First-principles data

When potassium stannate (K2SnO3) in Pnma is calculated with r2SCAN, the average on-site force constant of K is 44 N/m, the average on-site force constant of Sn is 449 N/m and the average on-site force constant of O is 171 N/m.
When KMgMnCl6 (potassium magnesium manganese chloride) in C2/c is calculated with r2SCAN+U+rVV10, the average on-site force constant of K is 33 N/m, the average on-site force constant of Mg is 96 N/m, the average on-site force constant of Mn is 181 N/m and the average on-site force constant of Cl is 71 N/m.
When Mn2GaCr3S8 (manganese gallium chromium sulfide) in R-3m is calculated with r2SCAN, the average on-site force constant of Mn is 117 N/m, the average on-site force constant of Ga is 110 N/m, the average on-site force constant of Cr is 192 N/m and the average on-site force constant of S is 144 N/m.
We ran r2SCAN+U on ZnGaCrO4 (zinc gallium chromium oxide) in Imma and found that its average on-site force constant of Zn is 170 N/m, its average on-site force constant of Ga is 284 N/m, its average on-site force constant of Cr is 392 N/m and its average on-site force constant of O is 240 N/m.
When MgBe2S3 (magnesium beryllium sulfide) in Cc is calculated with r2SCAN, the average on-site force constant of Mg is 131 N/m, the average on-site force constant of Be is 126 N/m and the average on-site force constant of S is 168 N/m.
We ran r2SCAN on MgGaCrS4 (magnesium gallium chromium sulfide) in Imma and found that its average on-site force constant of Mg is 114 N/m, its average on-site force constant of Ga is 109 N/m, its average on-site force constant of Cr is 191 N/m and its average on-site force constant of S is 141 N/m.
When AuLaSrSe2S in Cmcm is calculated with r2SCAN+rVV10, the average on-site force constant of Sr is 54 N/m, the average on-site force constant of La is 120 N/m, the average on-site force constant of Au is 47 N/m, the average on-site force constant of Se is 86 N/m and the average on-site force constant of S is 92 N/m.
When LaPdIn2 in Cmcm is calculated with r2SCAN, the average on-site force constant of La is 81 N/m, the average on-site force constant of Pd is 73 N/m and the average on-site force constant of In is 83 N/m.
We ran r2SCAN on YSc3B4O12 in P-1 and found that its average on-site force constant of Y is 228 N/m, its average on-site force constant of Sc is 226 N/m, its average on-site force constant of B is 611 N/m and its average on-site force constant of O is 321 N/m.
When K2NiF4-type ZrBa2O4 is calculated with r2SCAN, the average on-site force constant of Ba is 98 N/m, the average on-site force constant of Zr is 347 N/m and the average on-site force constant of O is 133 N/m.
We ran r2SCAN+U on MnVF6 (manganese vanadium fluoride) in P-1 and found that its average on-site force constant of Mn is 163 N/m, its average on-site force constant of V is 525 N/m and its average on-site force constant of F is 119 N/m.
When intermetallic Nb2Ru3Sn2 in R3m is calculated with r2SCAN, the average on-site force constant of Nb is 188 N/m, the average on-site force constant of Ru is 216 N/m and the average on-site force constant of Sn is 199 N/m.